compound & system & functional & remark & result \\
\hline
α-quartz SiO2(10-10) with 7.6 vicinal silanols per nm² & etch step (*O)3Si(OH) + HF(g) → (*O)3SiF + H2O(g) (HF replacing OH), 1.31 nm² cell & HSE06-D3(BJ)//r2SCAN+rVV10 & r2SCAN+rVV10 missed its lab check on barriers & activation energy E$_a$ with respect to the adsorbed reactant state 1.34 eV; ΔE$_{TS}$ vs. isolated reactants 0.69 eV; reverse barrier from the adsorbed products 1.40 eV \\
Si(111) terminated with one F per outermost Si atom & etch step (*Si)SiF3 → *SiF + SiF2(g) (SiF2 leaving; once the site has reacted with 2 F2), 1.15 nm² cell & rev-vdW-DF2//r2SCAN+rVV10 & r2SCAN+rVV10 missed its lab check on barriers; an adsorbed atom starts beneath the surface; the saddle may be that of another motion & kinetic barrier 1.69 eV; reverse barrier from the adsorbed products 0.50 eV; overall barrier height with desorption, max(E$_j$ − E$_i$) for state j after state i 1.69 eV \\